orthorhombic CoTiSi (100) in Pnma, no. 62, film 6.1 angstroms in thickness by DFT-PBE => average DOS within approximately ±0.2 eV of the Fermi level 0.934 states/eV per atom
orthorhombic MoW (010) in Cmmm, no. 65, film 18.0 angstroms in thickness by optB88-vdW => average DOS within approximately ±0.2 eV of the Fermi level 0.682 states/eV per atom
tetragonal AlZnMn2 (110) in P4/mmm, no. 123, film 5.8 angstroms in thickness by DFT-PBEsol => average DOS within approximately ±0.2 eV of the Fermi level 0.815 states/eV per atom, near-E_F spin polarization -32.44 %, maximum spin magnetic moment on a single atom 3.093 μB
rhombohedral Ga2TeSe in R-3m, no. 166 by PBE+D3(BJ) => average DOS within approximately ±0.2 eV of the Fermi level 0.397 states/eV per atom, Fermi-surface average of v_F 9.639 10⁵ m/s
cubic PdSe2 (010) in Pa-3, no. 205, film 9.4 angstroms in thickness by DFT (LDA) => average DOS within approximately ±0.2 eV of the Fermi level 0.419 states/eV per atom
tetragonal Zr2CN (110) in P4/mmm, no. 123, film 7.0 angstroms in thickness by AM05 => average DOS within approximately ±0.2 eV of the Fermi level 0.286 states/eV per atom
zinc-blende NbN in F-43m, (110) surface, 13.5 Å film by DFT-PBE (remark: doubtful) => average DOS within approximately ±0.2 eV of the Fermi level 0.220 states/eV per atom
MgPb in C2/m, (001) surface, 5.4 Å film by DFT-PBE => average DOS within approximately ±0.2 eV of the Fermi level 0.583 states/eV per atom
orthorhombic Mo2W (010) in Fmmm, no. 69, film 8.9 angstroms in thickness by DFT-PBEsol => average DOS within approximately ±0.2 eV of the Fermi level 0.901 states/eV per atom
rock-salt HfN in Fm-3m, (001) surface, 6.8 Å film by DFT-PBE => average DOS within approximately ±0.2 eV of the Fermi level 0.311 states/eV per atom
Cu3Ni, (111) film, about 8 Å thick by DFT-PBEsol => average DOS within approximately ±0.2 eV of the Fermi level 0.503 states/eV per atom
orthorhombic TiHfGe2Si2 (110) in F222, no. 22, film 8.6 angstroms in thickness by DFT-PBE => average DOS within approximately ±0.2 eV of the Fermi level 0.528 states/eV per atom
orthorhombic NiPtSi2 (100) in Pmn2_1, no. 31, film 5.2 angstroms in thickness by DFT-PBE => average DOS within approximately ±0.2 eV of the Fermi level 0.435 states/eV per atom
NiSi, (001) film, ca. 8 Å thick, outermost silicon exchanged for aluminum by DFT-PBE (remark: doubtful) => average DOS within approximately ±0.2 eV of the Fermi level 0.408 states/eV per atom
CrAu3 in Pm-3m, (111) surface, 9.3 Å film by DFT-r2SCAN (remark: doubtful) => average DOS within approximately ±0.2 eV of the Fermi level 0.495 states/eV per atom
ZrTiN2 in R-3m, (11-20) surface, 4.7 Å film by DFT-r2SCAN => average DOS within approximately ±0.2 eV of the Fermi level 0.492 states/eV per atom